{"compound": "Sn₂ZrSe₆", "space_group": "P3̄1m, No. 162", "system": "two-dimensional crystal, 2L", "method": "r2SCAN+D3(BJ)", "electron affinity [eV]": 5.74}
{"compound": "BiTeS(001) surface", "space_group": "C2/m, No. 12", "system": "11.3-Å-thick slab", "method": "DFT-r2SCAN", "electron affinity [eV]": 3.86}